LAK run on NbOsSb (F-43m) finished: theoretical largest gap near E_F = 0.664 eV, theoretical highest occupied to lowest unoccupied eigenvalue gap = 0.664 eV
r2SCAN meta-GGA run on K2NaScF6 (No. 87), (100) surface plane, 11.9 Å film finished: conduction band minimum below the vacuum level = 1.44 eV
r2SCAN meta-GGA run on Hf10In3Sb3 (No. 189) finished: mean density of states in a window of roughly ±0.4 eV centred on E_F = 0.574 states/eV per atom
PET-OMat-S (machine-learned potential) run on ZrTiFe2 (No. 123) finished: E_f = -0.28 eV/atom
AM05 run on ScIn2GaN4 (C2/m) finished: theoretical largest gap near E_F = 0.894 eV, theoretical highest occupied to lowest unoccupied eigenvalue gap = 0.894 eV
DFT (PBEsol) run on MgHgI2 (No. 166) finished: theoretical bandgap energy = 2.73 eV
r2SCAN meta-GGA run on NaFeP (P4/nmm) finished: E_f = -0.39 eV/atom
r2SCAN+D3(BJ) run on Bi3SbSeTe5 (No. 160), As dopant on a Se site (As_{Se}), 1 in 4 finished: substitution energy = 1.25 eV
vdW-DF3-opt1 run on Mg3Au2Zn4 (No. 12), Hg dopant on a Zn site (Hg_{Zn}) (next to 2 Au, 6 Mg and 2 Zn), 1 in 16 finished: mean density of states in a window of roughly ±0.4 eV centred on E_F = 0.319 states/eV per atom
HSE06 hybrid DFT run on ZnAl (No. 129), neutral Zn-on-Al antisite defect (Zn_{Al}), 32-atom cell, Zn-rich (remark: doubtful: it includes the strain energy of another functional's geometry) finished: formation energy E_f = 0.17 eV
r2SCAN meta-GGA run on SrPdSi3 (No. 42) finished: a-axis lattice constant = 6.089 Å, unit-cell parameter b = 6.093 Å, cell parameter along the c axis = 10.03 Å, theoretical density = 4.970 g cm⁻³, mean NN distance = 2.607 Å, average distance from Si to its 4 nearest neighbors = 2.512 Å
BEEF-vdW run on Hf6CoIn2 (No. 189) finished: theoretical bandgap energy = 0.00 eV
SG4 run on InAl3AsSb3 (No. 6), neutral As-on-Sb antisite defect (As_{Sb}) (next to 4 Al), 32-atom cell, from the pure elements finished: formation energy E_f = -0.35 eV
DFT (PBEsol) run on CoNi2Cu5 (Pm), neutral Cu vacancy (next to 10 Cu and 2 Ni), 32-atom cell finished: mean density of states in a window of roughly ±0.4 eV centred on E_F = 0.863 states/eV per atom, electron spin polarization in an energy window around E_F = -47.69 %, cell spin magnetic moment = 9.552 μ_B, largest atomic spin magnetic moment = 1.650 μ_B
r2SCAN meta-GGA run on Hf3Ni4As4 (No. 42), neutral Hf vacancy (V_{Hf}) (site 1 of 2), 33-atom cell finished: average displacement of first-nearest-neighbor atoms away from the defect site = -0.211 Å, greatest distance moved by any host atom = 0.218 Å
rVV10 run on TaHf2S4Se2 (No. 8) finished: E_f = -1.21 eV/atom